When PdRbKH2 (Cmcm) is calculated with r2SCAN+D3(BJ), the hole eff. mass (directional harmonic avg.) is 1.518 m_e and the maximum phonon frequency at Γ (simulation cell) is 1694 cm^-1.
When Ta2SrBa3Se9 (P-3m1) is calculated with r2SCAN+D3(BJ)-ATM, the hole eff. mass (directional harmonic avg.) is 0.607 m_e.
When BaLiSF (P4/nmm) is calculated with r2SCAN+D4, the hole eff. mass (directional harmonic avg.) is 1.156 m_e.
We ran DFT (LDA) on Al4P2AsSb (Amm2) and found that its hole eff. mass (directional harmonic avg.) is 0.256 m_e.
When Ag2AlInO4 (C2/m) is calculated with DFT (LDA) (remark: doubtful), the hole eff. mass (directional harmonic avg.) is 0.879 m_e.
We ran WC on ThCa2Te4 (Cmmm) and found that its hole eff. mass (directional harmonic avg.) is 1.004 m_e.
We ran DFT-PBEsol on MgCd2WO6 (R3) and found that its hole eff. mass (directional harmonic avg.) is 2.481 m_e, its G_Hill is 64.85 GPa, its isotropic Young's modulus in the Voigt–Reuss–Hill (VRH) scheme is 167.7 GPa, its elastic tensor component C11 is 258.1 GPa and its elastic tensor component C12 is 120.5 GPa.
When ZrLi2K2Te4 (C222) is calculated with rev-vdW-DF2, the hole eff. mass (directional harmonic avg.) is 0.608 m_e.
We ran DFT-PBEsol on Ba2O8IBr3 (C2) and found that its hole eff. mass (directional harmonic avg.) is 1.546 m_e and its maximum phonon frequency at Γ (simulation cell) is 735.9 cm^-1.
When InLiS2 (P3m1) is calculated with AM05, the hole eff. mass (directional harmonic avg.) is 0.653 m_e, the G_Hill is 13.52 GPa, the isotropic Young's modulus in the Voigt–Reuss–Hill (VRH) scheme is 36.95 GPa, the elastic tensor component C11 is 91.94 GPa and the elastic tensor component C12 is 37.22 GPa.
When Cu2CdSiSe2Te2 (C2) is calculated with MGGAC, the hole eff. mass (directional harmonic avg.) is 0.354 m_e.
When Ga4AsPSb2 (I-4) is calculated with HSE12, the hole eff. mass (directional harmonic avg.) is 0.186 m_e, the G_Hill is 44.10 GPa, the isotropic Young's modulus in the Voigt–Reuss–Hill (VRH) scheme is 108.7 GPa, the maximum phonon frequency at Γ (simulation cell) is 351.1 cm^-1, the enthalpy of mixing ΔH_mix from the I-42d end members Ga2AsSb and Ga2PSb is 1.188 meV per atom and the Poisson's ratio (Voigt–Reuss–Hill average) is 0.232.